Compound	Space group	Method	Calculated bandgap energy [eV]
K2TaH7	C2/c	HSE06 hybrid DFT	3.66